First-principles data

According to r2SCAN + SOC, electron transport in beta-copper iodide (space group P3̄m1) has a maximum power factor divided by relaxation time at 300 K of 4.0 ×10¹⁰ W/(m K² s), a maximum power factor divided by relaxation time at 600 K of 19 ×10¹⁰ W/(m K² s) and a maximum power factor divided by relaxation time at 900 K of 41 ×10¹⁰ W/(m K² s).

At the r2SCAN+U level, ZnNiGeO₄ (space group P4₁22) (T = 300 K) shows a lattice thermal conductivity κ_L of 21 W/(m K), a lattice thermal conductivity without isotope scattering of 22 W/(m K), a phonon thermal conductivity for a grain size of 100 nm of 8.6 W/(m K), a lattice thermal diffusivity of 7.0 mm²/s, a C_V/V of 3.01 MJ/(m³ K) and an anharmonic phonon linewidth as a percentage of phonon frequency (weighted by heat capacity) of 1.1.

According to r²SCAN, CdZn₂O₃ (space group Cc) has a valence band edge slope dE_v/dT at 300 K with fixed lattice parameters of 0.17 meV/K, a zero-point renormalization of the valence band maximum at fixed lattice parameters of 106 meV and a valence band edge shift at 300 K (fixed lattice) of 136 meV.

According to HSE06 + SOC, electron transport in Ba₄Ti₃O₁₀ (space group Fmm2) has a Seebeck coefficient α for a doping density of 1e+18/cm³ at 900 K of -706 uV/K, a Seebeck coefficient α for a doping density of 1e+19/cm³ at 900 K of -508 uV/K, a Seebeck coefficient α for a doping density of 1e+20/cm³ at 900 K of -311 uV/K and a Seebeck coefficient α for a doping density of 1e+21/cm³ at 900 K of -144 uV/K.

According to r2SCAN+rVV10, LaHBr2 (space group P63/mmc) (at 300 K) has an a-axis lattice thermal conductivity of a single 100 nm grain of 5.8 W/(m K), a b-axis lattice thermal conductivity of a single 100 nm grain of 5.8 W/(m K) and a grain-interior phonon thermal conductivity parallel to c at 100 nm grain size of 0.69 W/(m K).

According to r2SCAN+U and HSE06, MgCoF6 (space group R-3) has a strongest infrared line wavenumber of 634 cm^-1, an IR intensity of the most intense mode of 985 km/mol, a total infrared absorption intensity of 2499 km/mol and a highest polar LO phonon frequency of 727 cm^-1.

According to HSE06 + SOC, p-type carriers in Au₂O(SeO₃)₂ (space group Pba2) (remark: The holes are so heavy that they may hop rather than move in bands, which the calculation assumes) has a Seebeck coefficient α for a doping density of 1e+18/cm³ at 300 K of 785 uV/K, a Seebeck coefficient α for a doping density of 1e+19/cm³ at 300 K of 587 uV/K, a Seebeck coefficient α for a doping density of 1e+20/cm³ at 300 K of 388 uV/K and a Seebeck coefficient α for a doping density of 1e+21/cm³ at 300 K of 191 uV/K.

At the r²SCAN level, D88 pentavanadium trisilicide shows an average vibrational frequency of the vanadium atoms of 246 cm^-1 and an average vibrational frequency of the silicon atoms of 352 cm^-1.

At the r²SCAN level, ZnSnAsP (space group Cc) (remark: signs depend on the cell's orientation) shows a piezoelectric matrix element e31 (stress-charge form) of 0.06 C/m2, a piezoelectric matrix element e32 (stress-charge form) of -0.05 C/m2, a piezoelectric matrix element e33 (stress-charge form) of 0.00 C/m2 and a piezoelectric matrix element e35 (stress-charge form) of -0.01 C/m2.

At the r²SCAN level, RbHgF₅ (space group C2/m) (remark: without LO-TO splitting) shows a maximum zone-center phonon frequency (no LO-TO splitting) of 607 cm^-1.

According to r2SCAN and r2SCAN+rVV10, CaYCuTe₂Se (space group Cmcm) has a static dielectric constant of 17.8.

According to r2SCAN + SOC, holes in YBi2O4F (space group P4/mmm) has a Seebeck coefficient α for a doping density of 1e+18/cm³ at 300 K of 671 uV/K, a Seebeck coefficient α for a doping density of 1e+19/cm³ at 300 K of 473 uV/K, a Seebeck coefficient α for a doping density of 1e+20/cm³ at 300 K of 279 uV/K and a Seebeck coefficient α for a doping density of 1e+21/cm³ at 300 K of 106 uV/K.

At the r²SCAN level, AgSc(SO₄)₂ (space group C2/m) shows an average vibrational frequency of the silver atoms of 66 cm^-1, an average vibrational frequency of the scandium atoms of 279 cm^-1, an average vibrational frequency of the sulfur atoms of 684 cm^-1 and an average vibrational frequency of the oxygen atoms of 503 cm^-1.

At the r2SCAN+rVV10 level, CdSnSbP (space group I2₁2₁2₁) shows an average vibrational frequency of the cadmium atoms of 96 cm^-1, an average vibrational frequency of the tin atoms of 128 cm^-1, an average vibrational frequency of the antimony atoms of 124 cm^-1 and an average vibrational frequency of the phosphorus atoms of 263 cm^-1.

According to r²SCAN, Al₂(Se₂O₅)(SeO₃)₂ (space group Pc) has a heat capacity per unit mass at constant volume and 298 K of 0.555 J g⁻¹ K⁻¹.

At the r2SCAN+U+rVV10 level, V₃As₂O₉ (space group P4bm) (T = 600 K) shows an upper cut-off frequency enclosing 50% of the integrated spectral thermal conductivity κ(ω) of 65 cm^-1 and an upper cut-off frequency enclosing 90% of the integrated spectral thermal conductivity κ(ω) of 256 cm^-1.

According to r²SCAN, K₃VO₂(SO₄)₂ (space group P2₁) has a maximum longitudinal piezoelectric coefficient e_33* of 0.19 C/m2, a largest longitudinal piezoelectric charge coefficient of 6.0 pC/N, a maximum shear piezoelectric charge constant of 14.3 pC/N, a magnitude of the hydrostatic piezoelectric strain constant of 3.9 pC/N, a maximum longitudinal g coefficient of 114 mV m/N and a highest electromechanical coupling constant K² (thickness mode) of 1.9 %.

According to r2SCAN and r2SCAN+rVV10, Cs2Hg3I8·H2O (space group Cm) has a highest polar LO phonon frequency of 3722 cm^-1.

According to r²SCAN, ZnWN2 (space group P63/mmc) (at 300 K) has a median v_g of heat-carrying phonons along the κ_max direction of 2.2 km s⁻¹ and a median phonon lifetime (heat-carrying modes, κ_max direction) of 5.9 ps.

At the r²SCAN level, CsNa2Be6(BO3)5 (space group C2) shows a max. EO coefficient r_ij of 0.35 pm/V, a maximum electro-optic figure of merit n³r of 1.27 pm/V and a maximum electro-optic figure of merit n³r/ε (ε along the field) of 0.22 pm/V.

According to r2SCAN and r2SCAN+rVV10, tin monoxide (SnO) (space group Cmce) (remark: has imaginary modes) has an ion-clamped dielectric constant of 7.20, a n of 2.68, a refractive index anisotropy (Δn) of 0.320, a normal-incidence reflectance below the band gap of 0.209, an optical polarizability of 5.68 Å³ per formula unit and a highest polar LO phonon frequency of 576 cm^-1. As measured, SnO (P4/nmm) has a refractive index of 2.78 (at 589 nm).

At the r2SCAN+U and HSE06 level, CrHPO3·2H2O (space group P212121) (remark: signs depend on the cell's orientation) shows a piezoelectric matrix element e14 (stress-charge form) of 0.01 C/m2, a piezoelectric matrix element e25 (stress-charge form) of 0.00 C/m2 and a piezoelectric matrix element e36 (stress-charge form) of -0.24 C/m2.

According to r2SCAN+rVV10, anti-PbCl2-type cesium selenide has a heat capacity per unit mass at constant volume and 298 K of 0.215 J g⁻¹ K⁻¹.

According to r2SCAN+U, MnZrO₃ (space group R3c) has a vibrational Helmholtz free energy at 50 K of 60 meV atom⁻¹, a vibrational Helmholtz free energy at 100 K of 59 meV atom⁻¹, a vibrational Helmholtz free energy at 200 K of 49 meV atom⁻¹, a vibrational Helmholtz free energy at 298 K of 32 meV atom⁻¹, a vibrational Helmholtz free energy at 600 K of -58 meV atom⁻¹ and a vibrational Helmholtz free energy at 1000 K of -233 meV atom⁻¹.